(010)-oriented Ti5V3C2N2 surface (space group #8), 3.4 Å thick layer / r2SCAN meta-GGA / calculated band gap 0.00 eV